Calculated properties

| crystal | symmetry | system | functional | remark | result | measured |
|---|---|---|---|---|---|---|
| TiMo3C2N2 | P3m1, trigonal | H_i⁰, simulation box of 32 atoms | GGA-PBEsol | - | average DOS within approximately ±0.4 eV of the Fermi level 0.377 states/eV per atom; spin polarisation near the Fermi level -3.48 %; net μ_spin per cell 1.46 μ_B; largest local spin magnetic moment μ_spin 0.218 μ_B | - |
| zinc-blende ZnS | F-43m | Au substituting for Zn, 3.7% Au | r²SCAN | - | calculated largest energy gap near the Fermi level 2.132 eV; calculated HOMO-LUMO gap 0.000 eV | undoped ZnS (sphalerite, F-43m): band gap 3.6 eV |
| Li2TlAsS4 | I-42m, tetragonal | (100)-oriented surface, t_film = 6.6 Å | TM | doubtful: it includes the strain energy of another functional's geometry | surface energy σ 0.34 J/m2 | - |
| ZrTi2N | Cmmm, orthorhombic | Hf_Ti, sublattice concentration 1/18 | GGA-PBEsol | - | energy of substitution 0.27 eV | - |
| Mg5Ta3N8 | R-3m, rhombohedral | Mg_Ta⁰, pure-element reservoirs, 32-atom supercell | BEEF-vdW | doubtful: it includes the strain energy of another functional's geometry | formation enthalpy 2.17 eV | - |
| Hf3NbAl8 | Cm, monoclinic | Si_Al (site 2 of 4), sublattice concentration 1/24 | WC | - | average DOS within approximately ±0.4 eV of the Fermi level 0.451 states/eV per atom | - |
| LaIr2B2C | I4/mmm, tetragonal | (100)-oriented surface, t_film = 7.7 Å | rev-vdW-DF2 | doubtful: it includes the strain energy of another functional's geometry | surface energy σ 2.28 J/m2 | - |
| La2Pd4NiSb3 | P-4m2 | neutral Ni-on-Sb antisite (5-fold site), 30-atom cell | optB88-vdW | - | average DOS within approximately ±0.4 eV of the Fermi level 0.871 states/eV per atom | - |